Computed values

[r2SCAN on HSE06 geometries] θ-Al2O3 (C2/m), Mg substitutional on Al next to a F substitutional on O (Mg(Al)–F(O)), charge +1, spin 1/2, on the O site with 3 Al at a mean 1.83 Å and the Al site with 6 O at a mean 1.93 Å, about C1 symmetry, nucleus: O with 2 Al at 1.73 Å and 1 Mg at 1.93 Å, 2.82 Å from the atom with the most spin (remark: HSE06, which gave the structure, may spread the hole too far): eQV_zz/h at the ¹⁷O nucleus = 2.61 MHz, atomic spin population (Voronoi partitioning) = 0.047 electrons
[r2SCAN on HSE06 geometries] alpha-quartz SiO2 (P3_221), Ga substitutional on Si next to an As substitutional on Si (Ga(Si)–As(Si)), charge -1, spin 1/2, about C1 symmetry, nucleus: O with 1 Si at 1.62 Å and 1 As at 1.75 Å, 1.75 Å from the atom with the most spin (remark: this charge is never the stable one): eQV_zz/h at the ¹⁷O nucleus = -7.50 MHz, atomic spin population (Voronoi partitioning) = 0.038 electrons
[r2SCAN on HSE06 geometries] monoclinic HfO2 (P21/c), Al on Hf's site next to Ta on Hf's site, charge -1, spin 1/2, about C1 symmetry, nucleus: O with 1 Al at 2.10 Å, 2 Hf at 2.15 to 2.36 Å and 1 Ta at 2.23 Å, 2.23 Å from the atom with the most spin: eQV_zz/h at the ¹⁷O nucleus = 1.59 MHz, atomic spin population (Voronoi partitioning) = 0.031 electrons
[r2SCAN on HSE06 geometries] HfZrO4 (Pc), N substitutional on O next to an Al substitutional on Zr (N(O)–Al(Zr)), polar orthorhombic phase, Hf and Zr in alternate (001) planes, charge -1, spin 1/2, on the O site with 1 Hf and 2 Zr at a mean 2.11 Å, about C1 symmetry, nucleus: O with 1 Al at 2.01 Å, 1 Zr at 2.01 Å and 1 Hf at 2.12 Å, 2.64 Å from the atom with the most spin: eQV_zz/h at the ¹⁷O nucleus = -1.53 MHz, atomic spin population (Voronoi partitioning) = 0.026 electrons
[r2SCAN on HSE06 geometries] monoclinic ZrO2 (P2_1/c), Mo substitutional on Zr (Mo(Zr)), charge +1, spin 1/2, about C1 symmetry, nucleus: O with 1 Mo at 2.09 Å and 3 Zr at 2.19 to 2.34 Å, 2.09 Å from the atom with the most spin: eQV_zz/h at the ¹⁷O nucleus = -2.81 MHz, atomic spin population (Voronoi partitioning) = 0.033 electrons
[r2SCAN on HSE06 geometries] beta-Ga2O3, Li substitutional on Ga next to a Ca substitutional on Ga (Li(Ga)–Ca(Ga)), charge -2, spin 1/2, on the Ga site with 4 O at a mean 1.84 Å and the Ga site with 6 O at a mean 2.00 Å, about C1 symmetry, nucleus: O with 3 Ga at 1.84 to 1.96 Å, 2.76 Å from the atom with the most spin: eQV_zz/h at the ¹⁷O nucleus = 6.86 MHz, atomic spin population (Voronoi partitioning) = 0.017 electrons
[r2SCAN on HSE06 geometries] B1 MgO, Li substitutional on Mg next to a B substitutional on Mg (Li(Mg)–B(Mg)), charge -1, spin 1/2, about Cs symmetry, nucleus: O with 6 Mg at 2.04 to 2.12 Å, 4.16 Å from the atom with the most spin, mean of 2 alike: eQV_zz/h at the ¹⁷O nucleus = -0.23 MHz, atomic spin population (Voronoi partitioning) = 0.003 electrons
[r2SCAN on HSE06 geometries] alpha-quartz GeO2 (P3121), Hf on Ge's site next to interstitial H, charge 0, spin 1/2, about C1 symmetry, nucleus: O with 2 Ge at 1.73 to 1.80 Å, 1.8 Å from the atom with the most spin (remark: this charge is never the stable one): eQV_zz/h at the ¹⁷O nucleus = -6.53 MHz, atomic spin population (Voronoi partitioning) = 0.150 electrons
[HSE] hafnon (HfSiO4), N substitutional on O next to a B substitutional on Si (N(O)–B(Si)), charge -1, spin 1/2, about Cs symmetry, nucleus: O with 1 Si at 1.62 Å and 2 Hf at 2.11 to 2.25 Å, 2.86 Å from the atom with the most spin, mean of 2 alike (remark: the sign means little, as η is near 1): eQV_zz/h at the ¹⁷O nucleus = -2.95 MHz, asymmetry of the EFG tensor = 0.93
[r2SCAN on HSE06 geometries] cubic Y2O3, N substitutional on O next to a F substitutional on O (N(O)–F(O)), charge +1, spin 1/2, about C1 symmetry, nucleus: O with 4 Y at 2.26 to 2.30 Å, 2.95 Å from the atom with the most spin: eQV_zz/h at the ¹⁷O nucleus = -0.67 MHz, atomic spin population (Voronoi partitioning) = 0.025 electrons